Computed values

TaNb3N4 in C2/c
functional: GGA-PBEsol
mean density of states in a window of roughly ±0.4 eV centred on E_F: 0.206 states/eV per atom
E − E(Pmm2 ordering): -0.794 meV atom⁻¹

γ-ZrH in P4_2/mmc, -0.8% biaxial strain in the (001) plane
functional: LDA
remark: doubtful
average Fermi velocity: 3.200 10⁵ m/s

post-perovskite MgSiO3
functional: r²SCAN
median optical transition energy: 14.44 eV

NiRhPdGa in F-43m, +2% biaxial strain in the (001) plane
functional: PET-OMat-S (machine-learned potential)
V/N: 13.7 A^3/atom

Al3VO7 in R3m
functional: PET-MAD-S 1.6 (machine-learned potential)
incompressibility: 162 GPa

In3AlNAs3 in P3m1
functional: r²SCAN
V/N: 23.6 A^3/atom

ZrGeSi2O8 in Pm
functional: evGW0@PBEsol
calculated smallest valence-to-conduction band gap at the same k-point: 3.868 eV

SOBr2 in P2_1/m
functional: MACE-MPA-0+D3(BJ) (machine-learned potential)
incompressibility: 11 GPa

Zr2Nb2Ge3 in C2/m, +1.5% biaxial strain in the (001) plane
functional: r²SCAN
lattice constant a: 10.82 Å
cell length b: 3.733 Å
c lattice constant: 7.112 Å
volumetric mass density: 7.373 g/cm3
average nearest-neighbor distance ⟨d_NN⟩: 2.700 Å
minimum first-shell coordination distance d_min of Ge: 2.646 Å

Au8Zn3 in C2/m
functional: r²SCAN
volumetric mass density: 16.10 g/cm3
average nearest-neighbor distance ⟨d_NN⟩: 2.712 Å
cell length b: 3.683 Å
lattice angle β of the conventional cell: 105.7 °
⟨d⟩ from the Zn site to its 12 NNs: 2.869 Å

GeAs4STe6 in P-3m1, +0.5% biaxial strain in the (0001) plane
functional: r2SCAN+rVV10
lattice constant a: 4.033 Å
c lattice constant: 22.93 Å
volumetric mass density: 6.016 g/cm3
average nearest-neighbor distance ⟨d_NN⟩: 2.831 Å
minimum first-shell coordination distance d_min of Te: 2.815 Å
maximum distance from Te to its first-shell neighbors: 2.993 Å

KSnTe2 in I4/mcm
functional: optB86b-vdW
remark: doubtful: it includes the strain energy of another functional's geometry
E_form: -0.59 eV/atom

Ca2Pd3O5 in Cmmm, at 15 GPa
functional: r²SCAN
V/N: 11.5 A^3/atom

Zr2O in P-3m1
functional: HSE06
calculated bandgap: 0.00 eV

PtCu3 in Pm-3m, -2% biaxial strain in the (110) plane
functional: GGA-PBEsol
calculated bandgap: 0.00 eV
expt.: unstrained PtCu3 (ordered L1_2, Pm-3m): band gap = 0 eV (metallic, no gap)

MgNbVO6 in Cm
functional: GGA-PBEsol
E_form: -2.64 eV/atom

VPtS3Se in P3m1, spins ferromagnetic
functional: r²SCAN
mean density of states in a window of roughly ±0.4 eV centred on E_F: 0.353 states/eV per atom
spin polarization near E_F: 76.13 %
largest atomic spin magnetic moment: 1.322 μ_B

Cu2CdSnTe4 in I-42m, +3% uniaxial strain along [110]
functional: r²SCAN
V/N: 30.6 A^3/atom

Mg5Ni3O8 in R-3m, spins parallel
functional: HSE06
calculated bandgap: 4.93 eV

GaAl4As4Sb in Imm2, +0.75% biaxial strain in the (001) plane
functional: HSE06
lattice constant a: 4.115 Å
cell length b: 4.115 Å
c lattice constant: 28.52 Å
volumetric mass density: 4.120 g/cm3
average nearest-neighbor distance ⟨d_NN⟩: 2.490 Å
minimum first-shell coordination distance d_min of As: 2.474 Å

BeMg3S2Se2 in R3m, -1.5% biaxial strain in the (10-10) plane
functional: HSE06
calculated smallest valence-to-conduction band gap at the same k-point: 3.536 eV
m_h* (harmonic average over directions): 0.616 m0
energy relative to the unstrained structure: 2.643 meV atom⁻¹
mean in-plane stress (negative in compression): -1.058 GPa

NbNiSi in Pnma
functional: SevenNet-0 (machine-learned potential)
V/N: 13.7 A^3/atom

LaAuO3 in Ama2
functional: SevenNet-l3i5 (machine-learned potential)
frequency of the lowest Γ-point optical mode (negative values denote imaginary frequencies): 83.09 cm-1

SnPb2TeO4Br2 in Amm2
functional: r2SCANh
calculated smallest valence-to-conduction band gap at the same k-point: 2.533 eV

SrSO3 in P21/m
functional: LDA
E_form: -2.70 eV/atom
expt.: SrSO3 (phase not stated): formation enthalpy = -1177 kJ/mol (298 K)

Pt16BiSb in C2/m
functional: PET-OMat-S (machine-learned potential)
V/N: 16.4 A^3/atom

VSn4Te10 in P-3m1, -1% uniaxial strain along [11-20]
functional: rVV10
V/N: 31.7 A^3/atom

Bi2SiN2O2 in P-3m1, on the lattice of Bi2CN2O2
functional: GGA-PBEsol
m_h* (harmonic average over directions): 0.948 m0
median optical transition energy: 3.480 eV

RuTi2O6 in P312, +1.5% biaxial strain in the (0001) plane, other dimensions held
functional: HSE06
largest atomic spin magnetic moment: 1.462 μ_B

BaPd3Ni2 in P6/mmm
functional: HSE06
E_form: -0.21 eV/atom

Ni7Zn3 in C2/m, no spin
functional: HSE06
calculated bandgap: 0.00 eV

Co2Ga2Se5 in P-3m1, at 1.5 GPa
functional: HSE06
net spin moment: 0.22 μB per atom